Calculated properties

ordered AlSe0.75S0.25 (space group Cm)
functional: BEEF-vdW
enthalpy of formation: -0.77 eV/atom

Br4RbSTa (space group C2)
functional: r2SCAN+D3(BJ)+SOC
volume: 30.9 A^3/atom

MgScCuSn (space group F-43m), on the lattice of MgScPdSn
functional: HISS
remark: without LO-TO splitting
highest optical phonon frequency at Γ: 224 1/cm

AgLiCdO2 (space group C2/m)
functional: r2SCAN
Ag-site bond length averaged over the 8 nearest neighbours: 2.686 Å